Simulation summary

Compound & Space group & System & Method & Remark & ΔH_sol (elemental solute reference) [eV] \\
\hline
L21 Co2FeSi & - & single arsenic impurity atom & r2SCAN & it replaces Si; with a chemical potential of -1.23 eV for the replaced atom & 0.36 \\
NbRuP & Pnma & single aluminum impurity atom & r2SCAN & it replaces P; with a chemical potential of -2.17 eV for the replaced atom & -0.59 \\
Sr2Cr3As2O2 & I4/mmm & dilute N solute on O's site & r2SCAN & with a chemical potential of -4.41 eV for the replaced atom & -0.55 \\
L12-ordered CoPt3 & - & single gallium impurity atom & r2SCAN & it replaces Co; with a chemical potential of -0.44 eV for the replaced atom & -1.53 \\
AlB2-type TaB2 & P6/mmm & single cobalt impurity atom & r2SCAN & it replaces B; with a chemical potential of -0.46 eV for the replaced atom & -0.96 \\
SrRh2Ga2 & Fddd & dilute Mn solute & r2SCAN & it replaces Ga; with a chemical potential of -1.39 eV for the replaced atom & 0.37 \\
NiPtSi2 & P2_1/m & single gallium impurity atom & r2SCAN & it replaces Si; with a chemical potential of -0.37 eV for the replaced atom & -0.51 \\
NbCrGe & P-62m & dilute Ru solute & r2SCAN & it replaces Cr; with a chemical potential of 0.0 eV for the replaced atom & -0.31 \\
cubic Ti2C & - & single gold impurity atom & r2SCAN & it replaces Ti; with a chemical potential of 0.0 eV for the replaced atom & 2.61 \\
TiAl3 & I4/mmm & single zirconium impurity atom & r2SCAN & it replaces Ti; with a chemical potential of -1.75 eV for the replaced atom & -1.91 \\
ScRh6P4 & P-6 & single silicon impurity atom & r2SCAN & it replaces P; with a chemical potential of -0.93 eV for the replaced atom & -1.43 \\
antiperovskite Mn4N & Pm-3m & single copper impurity atom & r2SCAN & it replaces Mn; with a chemical potential of -0.04 eV for the replaced atom & -0.22 \\
tetragonal Pt2Si & - & single gallium impurity atom & r2SCAN & it replaces Si; with a chemical potential of -1.88 eV for the replaced atom & -1.50 \\
Hf3AlN & Cmcm & dilute Si solute & r2SCAN & it replaces Al; with a chemical potential of -1.05 eV for the replaced atom & -1.85 \\
ZrSiSe & P4/nmm & dilute P solute & r2SCAN & it replaces Si; with a chemical potential of -0.46 eV for the replaced atom & -0.80 \\
B2 FeCo & Pm-3m & single silicon impurity atom & r2SCAN & it replaces Fe; with a chemical potential of -0.43 eV for the replaced atom & -1.02 \\
Y3Pd2Si3 & Cmcm & single arsenic impurity atom & r2SCAN & it replaces Si; with a chemical potential of -1.31 eV for the replaced atom & -2.41 \\
ZrSi2 & Cmcm & dilute In solute & r2SCAN & it replaces Si; with a chemical potential of -0.01 eV for the replaced atom & 0.57 \\
Cr2As & P-62m & single aluminum impurity atom & r2SCAN & it replaces As; with a chemical potential of -0.81 eV for the replaced atom & 0.29 \\
NbP & I4_1md & single copper impurity atom & r2SCAN & it replaces Nb; with a chemical potential of -2.11 eV for the replaced atom & 2.00 \\
Ta5B6 & Cmmm & dilute Si solute & r2SCAN & it replaces B; with a chemical potential of -0.49 eV for the replaced atom & 1.49 \\
Ti4CN3 & Pm-3m & single iridium impurity atom & r2SCAN & it replaces Ti; with a chemical potential of -2.13 eV for the replaced atom & 3.80 \\
Co7NiSi16 & Fm-3m & dilute In solute & r2SCAN & it replaces Si; with a chemical potential of -0.25 eV for the replaced atom & 1.72 \\
Ni3Cu & Pm-3m & dilute Si solute & r2SCAN & it replaces Cu; with a chemical potential of 0.0 eV for the replaced atom & -1.86 \\